Calculated properties

P21/c monoclinic phase of ZrO2 with Lu dopants at 18.8% of cation sites and charge-neutralizing O vacancies at 4.69% of sites, zero pressure, one Zr26Lu6O61 SQS / r2SCAN+rVV10 (remark: the monoclinic phase is strongly distorted) / calculated density: 6.435 g/cm^3 / effective polar phonon frequency: 328 cm-1
Ge-substituted HfO2 (monoclinic, P21/c) with a Ge cation fraction of 25%, zero pressure, one Hf24Ge8O64 SQS / r2SCAN+rVV10 (remark: the monoclinic phase is strongly distorted) / calculated density: 9.238 g/cm^3 / effective polar phonon frequency: 305 cm-1
organosilicate glass (SiCOH) with one methyl group to three Si (modelled as Si30C10O55H30), over 5 cells of 125 atoms / r2SCAN+rVV10 (remark: the glass is a bond-switching model) / density: 1.81 g/cm³
Al2Y (Fd-3m, no. 227), Al randomly substituted for Y, 5.9 defects per 100 lattice sites, i.e. 18% of the Y sublattice / GGA-PBEsol / theoretical density: 3.76 g/cm^3 / (V − V_perfect)/V_perfect at equal number of lattice sites (uncertainty ≥ 0.5 pp): -2.2 %
Cu (Fm-3m), randomly placed interstitial N atoms, 2.9 per 100 lattice sites / GGA-PBEsol / theoretical density: 9.13 g/cm^3 / (V − V_perfect)/V_perfect at equal number of lattice sites (uncertainty ≥ 0.5 pp): 2.8 %
IrAl (Pm-3m), randomly placed Cl atoms on Ir sites, 2.8 per 100 lattice sites, or 6% of the Ir sites / GGA-PBEsol (remark: many defects may have changed form on relaxing) / theoretical density: 12.9 g/cm^3 / (V − V_perfect)/V_perfect at equal number of lattice sites (uncertainty ≥ 0.5 pp): 1.5 %
solid Al(C17H30N3)(Me)2 (C17H30N3 has SMILES C1CCC(N=C([N-]C2CCCCC2)N2CCCC2)CC1), molecular crystal, space group Pbcn, 4 formula units per primitive cell / rev-vdW-DF2 / calculated density: 1.160 g/cm^3 / smallest lattice constant: 10.015 angstrom / second-smallest lattice parameter, median(a, b, c): 10.422 angstrom / maximum lattice parameter, max(a, b, c): 18.301 angstrom
Al:HfO2, tetragonal P42/nmc, 6.25% cation-site substitution with 1.56% compensating and 3.12% additional uncompensated O-site vacancies, zero pressure, one Hf30Al2O61 SQS / r2SCAN+rVV10 (remark: the tetragonal cell is distorted, and is tetragonal only on average) / calculated density: 10.151 g/cm^3 / effective polar phonon frequency: 272 cm-1
Al-doped ferroelectric orthorhombic HfO2 (Pca2_1, 12.5% of cation sites) with charge-compensating vacancies on 3.12% of the O sites and the dopants successively filling adjacent cation planes perpendicular to the a axis, relaxed lattice, Hf28Al4O62 simulation cell / r2SCAN+rVV10 / calculated density: 9.623 g/cm^3 / effective polar phonon frequency: 286 cm-1
Y–Ti co-doped polar o-phase Hf0.5Zr0.5O2 (Pca2_1) with Y on 6.25% and Ti on 3.12% of cation sites, compensated by vacancies on 1.56% of O sites, zero pressure, one Zr15Hf14Y2TiO63 SQS / r2SCAN+rVV10 / calculated density: 7.835 g/cm^3 / effective polar phonon frequency: 295 cm-1
cation–anion codoped Pca2₁ ZrO2 (Ta on 12.5% of cation sites, N on 6.25% of anion sites), zero pressure, one Zr28Ta4O60N4 SQS / r2SCAN+rVV10 / calculated density: 6.635 g/cm^3 / effective polar phonon frequency: 308 cm-1
monoclinic P21/c ZrO2 co-doped with In (12.5%) and Nb (12.5%) on the cation sublattice, zero pressure, one Zr24In4Nb4O64 SQS / r2SCAN+rVV10 / calculated density: 6.036 g/cm^3 / effective polar phonon frequency: 337 cm-1